First-principles data

CsPbBrCl2 in P4/mmm, +2.25% uniaxial strain along [001] by PBEsol -> avg. transverse strain ε$_T$ -0.229 %
CdI2-type tin diselenide, +0.5% uniaxial strain along [1-100] by PBE+D3(BJ) -> avg. transverse strain ε$_T$ -0.156 %
Si$_3$Ge$_2$Sn in P3m1, +0.5% uniaxial strain along [0001] by PBE -> avg. transverse strain ε$_T$ -0.094 %
ferroelectric lithium tantalate in R3c, +2% uniaxial strain along [11-20] by PBEsol -> avg. transverse strain ε$_T$ -0.374 %
Ti3Co3GeSi2 in P-62m, +2% uniaxial strain along [1-100] by PBE -> avg. transverse strain ε$_T$ -0.569 %
InGa2AlO6 in R3, +1.5% uniaxial strain along [0001] by PBEsol -> avg. transverse strain ε$_T$ -0.316 %
SrPbNb2O6 in P4/mmm, +1% uniaxial strain along [001] by PBE -> avg. transverse strain ε$_T$ -0.250 %
Ba$_3$Ru$_2$O$_7$ in I4/mmm, -1% uniaxial strain along [001] by PBEsol -> avg. transverse strain ε$_T$ 0.604 %
ordered Ta$_{0.5}$Nb$_{0.5}$N in P$\bar{6}$, -3% uniaxial strain along [0001] by PBE -> avg. transverse strain ε$_T$ 0.627 %
Li$_2$TaNbO$_6$ in R$\bar{3}$, -1.5% uniaxial strain along [11-20] by PBE -> avg. transverse strain ε$_T$ 0.332 %
CoCO$_3$ (cobalt carbonate) in R$\bar{3}$c, -1.5% uniaxial strain along [0001] by PBE -> avg. transverse strain ε$_T$ 0.325 %
MgLa$_6$Al in P4/mmm, +2% uniaxial strain along [001] by PBEsol -> avg. transverse strain ε$_T$ -0.610 %
MgHg$_2$Te$_3$ in I$\bar{4}$m2, -0.8% uniaxial strain along [110] by PBEsol -> avg. transverse strain ε$_T$ 0.332 %
TiNbCo$_6$ in P4/mmm, +2% uniaxial strain along [001] by PBEsol -> avg. transverse strain ε$_T$ -0.673 %
NaAgO in I4/mmm, +2% uniaxial strain along [001] by PBE -> avg. transverse strain ε$_T$ -0.340 %
VHfCN in R3m, +1% uniaxial strain along [1-100] by PBEsol -> avg. transverse strain ε$_T$ -0.234 %
WSiC$_2$ in P6$_3$mc, -3% uniaxial strain along [11-20] by PBE -> avg. transverse strain ε$_T$ 0.697 %
Fe$_7$Co$_4$Ni$_3$ in P4/mmm, -1% uniaxial strain along [001] by PBE -> avg. transverse strain ε$_T$ 0.500 %
CaMg$_2$Bi$_2$ in P$\bar{3}$m1, -3% uniaxial strain along [11-20] by PBEsol -> avg. transverse strain ε$_T$ 0.844 %
Li$_2$MnTa$_3$O$_8$ in R3m, +1% uniaxial strain along [0001] by PBEsol -> avg. transverse strain ε$_T$ -0.238 %
Cu2InAlO4 in P-6m2, +1% uniaxial strain along [0001] by PBEsol -> avg. transverse strain ε$_T$ -0.376 %
ordered Sn$_{1.5}$Ge$_{0.5}$C in I$\bar{4}$m2, -1% uniaxial strain along [110] by PBEsol -> avg. transverse strain ε$_T$ 0.346 %
CrWN$_2$ in P$\bar{3}$m1, -2% uniaxial strain along [0001] by PBEsol (remark: doubtful) -> avg. transverse strain ε$_T$ 0.554 %
KTiPCl in R3m, -3% uniaxial strain along [0001] by PBEsol -> avg. transverse strain ε$_T$ 0.978 %
ordered Sc$_{0.5}$In$_{0.5}$N in R$\bar{3}$m, -2.25% uniaxial strain along [0001] by PBEsol -> avg. transverse strain ε$_T$ 0.490 %
Zn5S3Se2 in R3m, -1.2% uniaxial strain along [1-100] by LDA -> avg. transverse strain ε$_T$ 0.366 %
Ti$_5$Al$_2$C$_3$ MAX phase, -1% uniaxial strain along [1-100] by PBEsol -> avg. transverse strain ε$_T$ 0.194 %
Li$_2$Co$_3$TaO$_8$ in R$\bar{3}$m, +2% uniaxial strain along [0001] by PBEsol -> avg. transverse strain ε$_T$ -0.483 %
Nb3VSe6 in P6322, +2.25% uniaxial strain along [1-100] by PBEsol -> avg. transverse strain ε$_T$ -0.527 %
NiZnTi2O6 in R3, -3% uniaxial strain along [1-100] by PBEsol -> avg. transverse strain ε$_T$ 1.074 %
Sn3Si in P3m1, -0.75% uniaxial strain along [0001] by PBEsol -> avg. transverse strain ε$_T$ 0.149 %
hexagonal WVS2Se2 in P-6m2, uniaxial strain ε = +1% along [1-100] by PBE+D3(BJ) -> avg. transverse strain ε$_T$ -0.190 %